r2SCAN+rVV10 predicts that the band of the antisymmetric Si-N stretch of NH bonded to two Si (one mode per cell) at the reacting site before the step N-H* + Hf(NEtMe)4 → N-Hf(NEtMe)3* + HNEtMe on β-Si3N4(0001) with 6.0 NH2 and 6.0 NH per nm² (1.5 nm² cell) (remark: less sure, as it couples to atoms that were held) has a relative weight of the specified vibration in the band of 62 %.
r2SCAN+rVV10 predicts that the band of the rock of CH3 bonded to C (mixed with the C-C stretch of CH3 bonded to C; rock of CH3 bonded to N; the 2nd highest in wavenumber of 4 such; 4 modes per cell) at the reacting site after the step Si-H* + Hf(NEtMe)4 → Si-Hf(NEtMe)3* + HNEtMe on (2×1)-reconstructed Si(100) surface with each dimer atom capped by a single H (in-plane cell area of 1.2 nm²) (remark: the product may have lower forms) has a relative weight of the specified vibration in the band of 37 %.
r2SCAN+rVV10 gives the band of the bend of OH bonded to Si (mixed with the Si-O stretch of OH bonded to Si; the 2nd highest in wavenumber of 3 such; 4 modes per cell) at the reacting site after the step Hf-O-H* + ZrCl4 → Hf-O-ZrCl3* + HCl (earlier: HfCl4 binds at O-H and loses Cl as HCl, then H2O replaces the grafted group's Cl with OH, releasing HCl (three times)) on α-cristobalite SiO2(101) with 4.9 single silanols per nm² (1.6 nm² cell) (remark: the product may have lower forms) a relative weight of the specified vibration in the band of 67 %.
r2SCAN+rVV10 predicts that the band of the rock of CH3 bonded to O (2 modes per cell) at the reacting site after the step O-H* + Hf(MeCp)2Me(OMe) → O-Hf(MeCp)2(OMe)* + CH4 on hydroxylated α-Al2O3(0001) (15.3 bridging OH/nm²) (in-plane cell area of 1.4 nm²) (remark: the product may have lower forms) has a relative weight of the specified vibration in the band of 79 %.